Computed values

r²SCAN gives ordered ScSn0.5Ge0.5 in #63 a formation energy of -0.73 eV per atom.